Computed values

ZnGeAsP (I212121), 1 + 1 superlattice by DFT (PBEsol) => harmonic mean of the directional hole effective masses 0.121 m0
CdMgZn2S4 (P3m1) by PBE+D3(BJ) (remark: doubtful: it includes the strain energy of another functional's geometry) => formation enthalpy -0.97 eV/atom